Simulation summary

rhombohedral Sr2PdAl3 (R-3m); r²SCAN; hyperbolic spectral bandwidth Δ(ħω): 0.00 eV; average interband ε₂ between 800 and 2500 nm: 34
tetragonal Ba2Au4SnBi3 (P-4m2); r2SCAN+rVV10; hyperbolic spectral bandwidth Δ(ħω): 0.00 eV; average interband ε₂ between 800 and 2500 nm: 26